Calculated properties

* Si(100)-(2×1):H, one H per surface dimer atom, reaction Si-H* + Hf(NEtMe)4 → Si-Hf(NEtMe)3* + HNEtMe (ligand exchange on a hydrogen-ended surface), 1.18 nm² simulation cell: r²SCAN+rVV10 ΔE_ZPE of adsorption, prior to reaction 0.00 eV, ΔZPE of reaction (separated reactants → separated products) 0.12 eV